compound & space group & system & theory & remark & result \\
\hline
α-cristobalite SiO2(101) with 4.9 single silanols per nm² & - & N atom (in Cl3H2NW; bonded to 2 H and W) of the adsorbed product of the step O-WCl4* + NH3 → O-WCl3(NH2)* + HCl (earlier: WCl5 binds at O-H and loses Cl as HCl), coverage 0.61 per nm² & r2SCAN ΔSCF on r2SCAN+rVV10 geometries & its lab check passed, but had no case like this; the product may have lower forms & BE(N 1s) relative to E$_{vac}$ of the surface prior to adsorption (single-line experimental calibration) 404.38 eV \\
bare, unpassivated ($\bar{1}$11) surface of the monoclinic polymorph of HfO$_{2}$ & - & surface O atom (bonded to 2 Hf, and to Si of the adsorbate; 0.1 Å above the adsorbate-free surface's top heavy atom) beside intact adsorbed Si2Cl6, coverage = 0.76/nm2 & r2SCAN ΔSCF on r2SCAN+rVV10 geometries & its lab check passed, but had no case like this; at best metastable, as a reacted form is lower & BE(O 1s) relative to E$_{vac}$ of the surface prior to adsorption (single-line experimental calibration) 536.26 eV; E$_{B}$(O 1s) − E$_{B}$(substrate O 1s) 0.78 eV; initial-state component of the O 1s binding energy shift with respect to the substrate line 0.26 eV; core-hole screening contribution to the O 1s BE shift relative to the substrate signal 0.52 eV \\
the gas-phase dissociative ionization e⁻ + TiCl3(OAc) → TiCl2(OAc)⁺ + Cl + 2 e⁻ & - & - & CCSD(T)//ωB97X-D3(BJ) & not checked against measurements; some of this molecule's thresholds have a large triples correction & thermochemical threshold E$_{th}$(0 K) 11.22 eV \\
amorphous InGaZnO_x (In/Ga/Zn molar ratio 3/2/1) & - & In atom (bonded to 5 O; to 6 O without the defect; 3.15 Å from the defect) at an O vacancy holding two H (charge +2; as one H on metal and a hydroxyl; the missing O was bonded to 2 In, 1 Ga and 1 Zn; nearest metals Zn at 1.8 Å, Ga at 1.9 Å, In at 2.8 Å, In at 2.8 Å and In at 3.2 Å) & LAK on r2SCAN geometries & such values missed their lab check, which had only other elements; a learned potential made the glass & ¹¹⁵In quadrupolar coupling constant C_Q 327 MHz \\
amorphous Ga-Zn-O with Ga:Zn = 1:2 & - & O atom (neighbours Ga at 1.81 Å (which has 3 O), Ga at 1.85 Å (4 O), Zn at 1.92 Å (3 O); 2.54 Å from the defect) at an O vacancy (charge 0; the missing O was bonded to 3 Ga and 1 Zn; nearest metals Ga at 1.6 Å, Ga at 1.7 Å, Ga at 2.1 Å, Zn at 2.4 Å and Ga at 3.1 Å) & DFT-r2SCAN & such values missed their lab check; a learned potential made the glass & ¹⁷O quadrupolar coupling constant C_Q 5.95 MHz; asymmetry parameter η of the electric field gradient tensor 0.27 \\
Co(0001) (clean surface) & - & surface Co atom (bonded to 9 Co, and to O of the adsorbate; 0.1 Å above the adsorbate-free surface's top heavy atom) beside intact adsorbed tricarbonyl(1,3-cyclohexadiene)ruthenium, coverage = 1.19/nm2 & RPBE ΔSCF on r2SCAN+rVV10 geometries & its lab check passed, but had no case like this; its calibration, in a metal, may not carry over; about the mean of a spin-split line & Co 2p3/2 core-level binding energy relative to E$_{F}$ (calibrated against one experimental peak) 778.05 eV \\
monoclinic ZrO2 & P21/c & C on O's site next to Y on Zr's site, in its lowest form at each charge & DD-r2SCAN & not checked against measurements & charge-state +3 relaxation volume, Fermi level pinned to the valence band edge 15.2 Å^3; relaxation volume of the defect with charge +3, electron chemical potential at the CBM 16.1 Å^3; gradient of formation energy against tensile biaxial strain, (001) plane, charge +3, p-type limit (E$_{F}$ at VBM) -74 meV/%; formation energy change per unit tensile strain under [100] uniaxial stress, q = +3, E$_{F}$ at the valence band maximum -81 meV/% \\
AsGa & F$\bar{4}$3m & Cd substituting for Ga at the As core of a 90° Shockley partial, Burgers vector 1/6⟨112⟩, line along ⟨110⟩, glide plane (111), core structure: glide set, with the double-period reconstruction, one defect per 16.0 Å of line & DFT-r2SCAN & this method missed its lab check in Si; includes the potential of a charged line, which depends on the cell & binding energy to the dislocation (positive = attractive) at a Fermi level 0.2 eV above the VBM 0.73 eV; binding energy to the dislocation (positive = attractive) at a Fermi level 0.82 eV above the VBM 0.73 eV \\
Hf(NEtMe)4 adsorbed on bare GaN(10-10) & - & molecularly adsorbed at 0.55 per nm² & rev-vdW-DF2//r2SCAN+rVV10 & not checked against measurements; partly dissociated, with a bond stretched by over 18% & binding energy to the surface (negative if bound) -3.91 eV \\
reaction Si$_{3}$H$_{8}$* → SiH$_{3}$SiHSiH$_{3}$* + H* on Ru/Si-terminated CsCl-type RuSi(110) with 2.1 trimethylenemethane (tmm) per nm² preadsorbed & - & 0.97 nm² cell, tmm: trimethylenemethane & r2SCAN+rVV10//rev-vdW-DF2 & the same calculation in rev-vdW-DF2 missed its lab check on clean surfaces' barriers; the surface itself rearranges; a bond is so stretched that an adsorbate may be little more than its pieces; the layer rearranges into a higher form than its reference, and a lower one may exist; the barrier may be far too high, as the path may not begin at the reactant's lowest pose & activation energy of the reverse reaction from the separately adsorbed products 0.95 eV \\
β-Si$_{3}$N$_{4}$(0001) with NH$_{2}$ at 6.0 × 10¹⁴ cm⁻² and NH at 6.0 × 10¹⁴ cm⁻² & - & reaction N-H* + BEt3 → N-BEt2* + C2H6 (first ligand exchange), cell area 1.50 nm² & transition-state theory on HSE06-D3(BJ)//r2SCAN+rVV10 & r2SCAN+rVV10 missed its lab check on barriers & base-10 log of the elementary-step rate constant, in s⁻¹, from the adsorbed initial state at 100 °C -6.5; base-10 log of the elementary-step rate constant, in s⁻¹, from the adsorbed initial state at 200 °C -2.3; base-10 log of the elementary-step rate constant, in s⁻¹, from the adsorbed initial state at 300 °C 0.4; base-10 log of the elementary-step rate constant, in s⁻¹, from the adsorbed initial state at 400 °C 2.4 \\
reaction Zr(Cp)* + H* → Zr* + CpH* on Al-terminated D023-ZrAl3(110) & - & - & rev-vdW-DF2 & this method puts whole depositions too far uphill & reaction energy with each species adsorbed separately 2.18 eV \\
decomposition of adsorbed CH2CH2C(O)CHCCCH to adsorbed CH2CH2CO and adsorbed CHCCCH on the Ir(100) surface & - & - & RPBE//rev-vdW-DF2 & not checked against measurements & reaction energy with each species adsorbed separately -0.64 eV \\
BH$_{3}$ on acac-precovered Mo(110) (2.3 acac/nm²) & - & 1.75 nm² cell, acac: acetylacetonate & r2SCAN+rVV10//rev-vdW-DF2 & the same calculation in rev-vdW-DF2 missed its lab check on clean surfaces; the layer has a lower arrangement that the search missed & ΔE$_{ads}$ (negative for stable adsorption) -3.22 eV \\
zinc-blende ZnSe & F-43m & P on Se's site, net spin 1 μB at charge 0 and 0 μB at charge -1 & DD-r2SCAN + one-dimensional multiphonon theory with HSE06 coupling & from an extrapolated curve; near or past the s-wave limit, so it only shows fast capture; such values missed their lab check badly, and real capture can be far faster & hole-capture cross section of the -1 charge state at 300 K, direct multiphonon process 6.6e-14 cm² \\
wurtzite BeO & P63mc & B on Be's site, charge -3, C1 symmetry & DFT-r2SCAN & - & boron–oxygen bond distance in the defect center 1.373 angstrom; net integrated spin magnetization 0 Bohr magnetons \\